First-principles data

| Compound | Symmetry | Method | Remark | Result |
|---|---|---|---|---|
| rhombohedral BiFeO3 | #161 | r2SCAN | doubtful | mean electron mass 4.26 electron masses |
| Hf3Ir | #223 | MACE-MPA-0 (machine-learned potential) | - | energy of formation -0.41 eV per atom |
| Ga4BP5 | I-4m2 | GFN1-xTB (tight binding) | without LO-TO splitting | top optical phonon 572 cm⁻¹ |
| BeCd2SSe2 | #8 | PET-OMat-S+D3(BJ) (machine-learned potential) | - | volume 22.9 Å³ per atom |
| Ca2PI | #156 | AM05 | - | calculated smallest direct gap 2.178 eV |
| La4HfZrO10 | #38 | r2SCAN | - | volume 17.6 Å³ per atom |
| ordered AlAs0.8Sb0.2 | #166 | MS-B86bl | doubtful | density of states within about 0.2 eV of the Fermi level 0.289 states/eV per atom |
| Mg2CdPbSeTe3 | #6 | HSE06 | - | mean distance from the Pb site to its 4 nearest neighbours 3.071 Å |